compound	space group	case	functional	net spin moment of the cell [μB]	largest spin moment on one atom [μB]
ZnN2O6	Pa-3	Si substituting for N, 1 in 8	PBEsol	0.995	0.111
phenacite-type germanium nitride	-	Ir<sub>Ge</sub>, 1/18 substitution	r²SCAN+rVV10	1	0.369